DFT results

ZnH(OH) [P3m1], (10-11) surface | DFT (r2SCAN) | surface energy γ: 0.35 J/m2
LuScCl6 [#148] | DFT (r2SCAN) | total magnetic moment per atom: 0.00 Bohr magnetons per atom
ZrNb7In20 [#38] | DFT (r2SCAN) | shear modulus of elasticity: 60 GPa | tensile modulus: 149 GPa
Cs2SnF4 (001) [#62] | DD-RSH-CAM, as a correction to r2SCAN | ionisation potential of the most stable crystal face calculated with DD-RSH-CAM: 4.81 eV | EA (DD-RSH-CAM): 0.08 eV
RuIr2O6 [#136] | DFT (r2SCAN) | atomic volume: 10.6 Å³ per atom
Y5AgCdBi [#69] | DFT (r2SCAN) | total magnetic moment per atom: 0.00 Bohr magnetons per atom
Mg3ZnO4 [Cmmm] | evGW0 | computed bandgap energy: 5.86 eV
Zr26N27 [#225] | DFT (LDA) | mass density: 7.34 g/cm3 | E_hull (compound itself excluded from the hull): -2 meV/atom | DOS at the Fermi level: 0.28 per eV per atom